Simulation summary

An H atom (neighbours Zn at 1.69 Å (which has 3 O), Zn at 1.81 Å (4 O); nearest O at 2.65 and 2.85 Å) at interstitial H (charge -1; as H on metal; nearest metals Zn at 1.7 Å, Zn at 1.8 Å, In at 3.1 Å, In at 3.4 Å and Zn at 3.7 Å) in InGaZnO4 (amorphous, low density, 5.24 g/cm³) was studied in LAK on r²SCAN geometries (remark: such values missed their lab check, which had only other elements; a learned potential made the glass; the structure isn't a minimum in HSE06; usually not the lowest form at this charge; includes a lasting rearrangement of the glass), where its quadrupolar coupling C_Q(²H) equals 0.066 MHz and its electric-field-gradient (EFG) asymmetry η equals 0.10.